Computed values

the reaction HCOOH* → HCO* + OH* on Rh(111) precovered with 1.9 (Cp) per nm², 1.57 nm² cell / harmonic transition-state theory on optB88-vdW//rev-vdW-DF2 (remark: the same calculation in rev-vdW-DF2 missed its lab check on clean surfaces' barriers; any barrier to entering the layer is left out) / log10 of the reactive sticking probability at 300 °C, assuming no blocking by the layer: -0.9
zincblende GaAs, Ga–O defect pair (Ga_As–O_As), charge 0, spin 1/2, about C1 symmetry, nucleus: As with 4 Ga at 2.45 to 2.50 Å, 4.04 Å from the atom with the most spin / HSE06 hybrid DFT (remark: the isotropic part lacks core polarization; in a test radical the isotropic part was over 25% off the all-electron value) / ⁷⁵As isotropic hyperfine coupling constant a_iso: 68.9 MHz / b(⁷⁵As) (anisotropic hf term, A∥ = a + 2b): 21.7 MHz
hexagonal GaN, Sr at the Ga position (Sr_Ga), charge +1, spin 1, about Cs symmetry, nucleus: Sr with 5 N at 2.30 to 3.00 Å, part of the defect, 2.34 Å from the atom with the most spin / DD-PBE0 on HSE06 geometries (remark: rough, as it's sensitive to the k-mesh; the isotropic part lacks core polarization) / ⁸⁷Sr Fermi contact constant a: -14.0 MHz / ⁸⁷Sr anisotropic hyperfine coupling b (A∥ = a + 2b): -5.08 MHz
amorphous In-Ga-Zn oxide (In:Ga:Zn = 1:3:2), O atom (bonded to 1 In and 2 Ga; 3.02 Å from the defect) at an O vacancy (charge 0; the missing O was bonded to 2 In and 2 Zn; nearest metals Zn at 1.4 Å, In at 1.8 Å, Zn at 2.3 Å, In at 3.1 Å and Zn at 3.2 Å) / r2SCAN meta-GGA (remark: such values missed their lab check; a learned potential made the glass) / ¹⁷O quadrupole coupling constant (C_Q): 5.87 MHz / asymmetry ηQ of the quadrupole coupling tensor: 0.10
gaseous TeH(hmds), name: (bis(trimethylsilyl)amido)hydridotellurium / ωB97M-V//ωB97X-D3(BJ) / Te 5p component of the MO hosting the attached electron after geometry relaxation of the anion: 61 % / N 2p component of the MO hosting the attached electron after geometry relaxation of the anion: 27 % / root-mean-square (RMS) radius of the orbital occupied by the extra electron in the geometry-optimized anion: 2.2 angstrom
m-HfO2, vacancy–H defect pair (V_O–H_i), O site with 4 Hf ligands, mean bond length 2.20 Å, net spin moment 0 μB when the charge is -1 and 1 μB when it is -2 / HSE06 hybrid DFT (remark: such values missed their lab check) / E_rel (q = -1, from the q = -2 geometry): 0.78 eV / electron–phonon coupling strength (Huang–Rhys factor) in charge state -1, from the geometry of charge state -2: 20 / effective phonon energy ħΩ in charge state -1, along the -1/-2 configuration coordinate: 29 meV / effective phonon energy ħΩ in charge state -2, along the -1/-2 configuration coordinate: 28 meV
Au3Hf [Pmmn], in the setting with a < b / r2SCAN + Boltzmann transport (remark: this method missed its lab check) / ρph along the a axis at 295 K: 21.7 uOhm cm / b-axis phonon-limited resistivity at 295 K: 14.4 uOhm cm / c-axis phonon-limited resistivity at 295 K: 34.3 uOhm cm / average electrical resistivity over crystal directions at 295 K, phonon scattering only: 20.8 uOhm cm
amorphous In2O3, In atom (bonded to 6 O at 2.10 to 2.29 Å) (the higher in coupling of 2 such), quenched sample no. 7, free of defects / r2SCAN meta-GGA (remark: such values missed their lab check, which had only other elements; a learned potential made the glass) / ¹¹⁵In quadrupolar coupling constant C_Q: 260 MHz / asymmetry ηQ of the quadrupole coupling tensor: 0.30
sapphire (Al2O3), Si–Zn defect pair (Si_Al–Zn_Al), global-minimum configuration found for each charge state / r2SCAN meta-GGA (remark: its two charges lie on unlike sites or axes; not checked against measurements) / (0/1+) CTL above the VBM: 0.30 eV / pressure coefficient of the (+1/0) transition level relative to the valence band maximum: 1 meV/GPa / pressure coefficient of the energy separation from the (+1/0) level up to the CBM: 49 meV/GPa
cleavage by aqueous H3PO4 of the Ti–N bond in a Ti(OH)3-NH2 cluster modeling the oxidized surface of titanium nitride, with 3 extra explicit water molecules and 1 M etchant, route where the new group first attaches to the metal / ωB97M-V/C-PCM//B3LYP-D4 (remark: this method missed its lab check; the metal has fewer neighbors than in many solids, so may react far more easily than its film; the metal may hold too few waters; ωB97M-V's barriers on metals are below measured ones) / activation free energy at 25 °C (largest rise from the reactants or any earlier minimum): 50.1 kJ/mol / log10 of the per-bond transition state theory rate in s⁻¹ at 25 °C in 1 M etchant: 4.0
sinoite (Si2N2O), Al–N defect pair (Al_Si–N_O), global-minimum configuration found for each charge state / r2SCAN meta-GGA (remark: the pair may not be bound; not checked against measurements) / acceptor ionization energy (1-/0): 0.89 eV / pressure coefficient of the (0/-1) transition level relative to the valence band maximum: 11 meV/GPa / pressure coefficient of the energy separation from the (0/-1) level up to the CBM: 56 meV/GPa
N,H-codoped polar orthorhombic HfO2 (Pca2_1) with N on 3.12% and H on 3.12% of the anion sites, stress-free Hf32O60N2H2 supercell, uniform ferroelectric switching through the tetragonal phase / HSE06 on r2SCAN+rVV10 geometries (remark: not checked against measurements) / energy barrier to polarisation reversal, ΔEb: 74.8 meV per formula unit
hydroxylated rutile SnO2(110), with 4.7 terminal OH and 4.7 bridging OH per nm², ordered monolayer of the silanetriol C18H40O3Si (O-H* + R-Si(OH)3 → O-Si(OH)2R* + H2O, R = octadecyl), 2-molecule cell, 4.66 molecules/nm² / BEEF-vdW on rev-vdW-DF2 geometries (remark: this kind of calculation missed its lab check; sensitive to the slab's thickness; such changes were mostly too negative; the silanes aren't cross-linked) / coating-induced work function change Δφ from the vacuum level shift under flat-band conditions: 0.08 eV
a-In-Zn-O (cation ratio In:Zn = 1:3), O atom (bonded to 1 In and 3 Zn at 1.94 to 2.10 Å), quenched sample no. 5, free of defects / HSE06 on r2SCAN geometries (remark: such values missed their lab check; a learned potential made the glass) / ¹⁷O quadrupole coupling constant (C_Q): 1.26 MHz
hexagonal La2O3, Sr at the La position (Sr_La), spin state with total moment 1 μB for defect charge 0 and 0 μB for defect charge -1 / DD-r2SCAN (remark: the same atoms are lower as another defect; such values missed their lab check) / classical (Franck-Condon) emission energy for radiative electron capture at charge 0: 3.92 eV
initially bare Si(100), with buckled dimers (p(2×2)), then modified (added Br: 5.1 per nm²), recoil ejection of Br from the surface, kick along the outward normal to the Br atom, which has 1 Br-Si bond to the surface and is outermost, 1.18 nm² cell at 0 K / r2SCAN molecular dynamics (remark: not checked against measurements) / outward kinetic energy of the emitted bromine atom far from the surface, estimated for a recoil of 4.966 eV: 0.23 eV / outward kinetic energy of the emitted bromine atom far from the surface, estimated for a recoil of 5.285 eV: 0.61 eV
a 2-atom Zn cluster on Mo(110), unreacted with the surface / RPBE (remark: the same calculation in r2SCAN+rVV10 missed its lab check) / energy change on going from the flat-lying to the heaped or upright form: 0.93 eV
the reaction Ni(CH2CHCH2)(Cp)* → Ni(cyclo[CCHCHCHCH])(CH2CHCH2)* + H* on Al/Ni-terminated NiAl(110) precovered with 12.8 Al per nm², 0.94 nm² cell / optB88-vdW//rev-vdW-DF2 (remark: the same calculation in rev-vdW-DF2 missed its lab check on clean surfaces' barriers; the surface itself rearranges; a lower path, on which other bonds change too, may exist; it binds differently on the clean surface) / ΔEa,app (covered − clean), with gas-phase reference states: -0.03 eV
reaction Ti(N(CH3)2)2(NH3)(Cp)* → Ti(HN(CH3)2)(N(CH3)2)(NH2)(Cp)* on N/Ti-terminated TiN(100) / harmonic transition-state theory on r2SCAN+rVV10//rev-vdW-DF2 (remark: the same calculation in rev-vdW-DF2 missed its lab check on barriers; only an estimate, as no saddle converged; further bonds break past the saddle) / log10 k_fwd (s⁻¹) at 200 °C: 1.7 / log10 k_fwd (s⁻¹) at 300 °C: 3.6 / log10 k_fwd (s⁻¹) at 400 °C: 4.9 / lg(k_rev/s⁻¹) at 300 °C: 2.4
α-quartz GeO2 [P3121], N–Y defect pair (N_O–Y_Ge), global-minimum configuration found for each charge state / DD-r2SCAN (remark: the pair may not be bound; not checked against measurements) / minimum eigenvalue of the elastic dipole tensor P(q = -2), electron chemical potential at the VBM (positive for a defect that expands the host): -2.0 eV / middle principal elastic dipole moment at charge -2, Fermi level at VBM (sign convention: positive expands the crystal): 3.5 eV / maximum principal elastic dipole, charge -2, EF − E_VBM = 0 (positive for expansion): 8.7 eV
Zn4SeS3 [P-43m], N at the S position (N_S), chemically ordered alloy / r2SCAN with HSE06 band edges (remark: a further charge may be stable; this method missed its lab check) / upper limit of the stable charge-state range: 0.00 e / lowest stable charge state: -1 e
In-Ga-Zn oxide (amorphous, 5:1:6 metal atomic ratio), O atom (bonded to 2 In and 1 Ga; 3.46 Å from the defect) at an O vacancy holding two H (charge 0; as one H on metal and a hydroxyl; the missing O was bonded to 2 In and 1 Ga; nearest metals Ga at 1.9 Å, In at 2.3 Å, In at 2.5 Å, Zn at 3.2 Å and Zn at 3.8 Å) / r2SCAN meta-GGA (remark: not checked against measurements; a learned potential made the glass; it may ionize in a larger cell; with the core hole its sign may differ) / O 1s BE shift (initial state only) vs. mean O BE of the defect-free film: 0.29 eV / O 1s binding energy shift without final-state effects, relative to the same atom in the absence of the defect: 0.33 eV
Ti migration along the hcp Ru (11-24)[1-100] symmetric tilt GB / DFT (PBEsol) (remark: the same calculation in r2SCAN missed its lab check) / relative energy of substitutional Ti, referenced to the most stable Ti state there: 0.00 eV / energy of the Ti_Ru–V_Ru pair relative to the most stable Ti state there: 0.74 eV / relative energy of the Ti interstitial or interstitialcy, referenced to the most stable Ti state there: 1.18 eV
In-Ga-Zn oxide (amorphous, 1:3:6 metal atomic ratio), O atom (neighbours Ga at 1.83 Å (which has 4 O), Zn at 1.90 Å (4 O), Zn at 2.08 Å (4 O); 2.6 Å from the defect) at an O vacancy with one H 2.5 Å away (charge -1; as H on metal; the missing O was bonded to 1 Ga and 2 Zn; the metals nearest to the vacant site are Zn at 1.3 Å, Ga at 1.7 Å, Ga at 2.8 Å, Zn at 2.9 Å and Zn at 3.4 Å) / r2SCAN meta-GGA (remark: such values missed their lab check; a learned potential made the glass; metals trap two of the electrons, and in HSE06 such forms are almost never as stable as charge +1) / ¹⁷O quadrupole coupling constant (C_Q): 4.36 MHz / asymmetry ηQ of the quadrupole coupling tensor: 0.12
bare anatase-phase TiO2 (101) substrate, surface Ti atom (bonded to 5 O, and to O of the adsorbate; 0.7 Å below the adsorbate-free surface's top heavy atom) beside intact adsorbed hexafluoroacetylacetone (enol), at a coverage of 0.86/nm² / r2SCAN ΔSCF on r2SCAN+rVV10 geometries (remark: its lab check passed, but had no case like this; at best metastable, as a reacted form is lower; less sure for a transition metal in a compound) / initial-state term of ΔEB(Ti 2p3/2) relative to the substrate line: 0.00 eV
a free-standing (111) film of 6 cation layers cut from polar orthorhombic (Pca21) Hf0.5Zr0.5O2, polar axis c, Hf and Zr in alternate planes, with 1 × (OH⁻ added on the positive face and H⁺ added on the negative face), doped with 1 Sr for Hf and 1 O vacancy per 45 Å² cell, dopants in the middle layers / r2SCAN on r2SCAN+rVV10 geometries (remark: not checked against measurements; the doped film is only metastable; includes a rearrangement of a face) / solution energy E_sol referenced to NaCl-type SrO and monoclinic HfO2: 1.019 eV per Sr
gaseous Y(NHMe)3⁻, doublet, anion of: tris(methylamido)yttrium / ωB97X-D3(BJ) / Hirshfeld charge q(Y): 0.17 e / Hirshfeld charge on each methylamido ligand: -0.39 e / Hirshfeld spin population on the Y atom: 0.90 / Hirshfeld spin population on each methylamido ligand: 0.04
interstitial O near the interface of SiO2 on 4H-SiC(11-20), 1.1 Å into the 4H-SiC from interface 2, bonded to 2 Si at charge 0, bonded to 2 Si at charge -2 / HSE06 hybrid DFT (remark: one site in one model; its rebonding leaves an atom further out short of a bond; its depth differs with its charge) / net spin moment of the cell at charge -2: 0.00 μ_B / closest-neighbor bond length of the O atom, to Si, charge state -2: 1.641 angstrom / partial charge of the oxygen atom from intrinsic atomic orbitals, charge state -2: -0.92 e
Co [Fm-3m], substitutional Ti-Ti pair on Co sites, 108-site supercell, separation 4.98 Å, lattice-site separation 4.97 Å, 1 shared host neighbour(s), ferromagnetic alignment / PBEsol on rescaled r2SCAN geometries (remark: the same calculation in r2SCAN missed its lab check on indium's pairs in Cu and Ag) / pair binding energy (positive when binding is favorable): 0.006 eV
alpha-Ge, Al–N defect pair (Al_Ge–N_Ge), spin state with total moment 0 μB for defect charge 0 and 1 μB for defect charge -1 / DD-r2SCAN (remark: one charge is never the lowest (negative U); from an extrapolated curve; such barriers missed their lab check, and real ones can be far lower) / height of the crossing point above the initial-state minimum in the configuration coordinate diagram, electron capture at q = 0: 0.00 eV
otherwise H-covered Si(001)-2×1, reaction GeCl3* + H* → GeCl2* + HCl(g) (elimination from an adsorbed fragment; the group's Cl leaves with the other site's H) at neighbouring atoms of two dimers in one row (Ge-GeCl3 and Ge-H), 2.36 nm² cell / HSE06-D3(BJ)//r2SCAN+rVV10 (remark: not checked against measurements; the path's product lies well above the lowest) / energy of the separated products relative to the initial state: 2.41 eV / energy change to the adsorbed products, before desorption: 2.14 eV / desorption energy E_des of the gaseous product: 0.27 eV
low-cristobalite SiO2(101) with surface fluorine at an areal density of 4.9 nm⁻², O atom (bonded to C and Al, and to Si of the surface) of intact adsorbed AlMe2(OiPr), at a coverage of 0.61/nm² / HSE06 ΔSCF on r2SCAN+rVV10 geometries (remark: its lab check passed, but had no case like this) / O 1s core-level binding energy (CLBE, from the surface's pre-adsorption vacuum level, aligned to one measured peak): 539.56 eV / O 1s binding energy shift relative to the substrate peak: 0.58 eV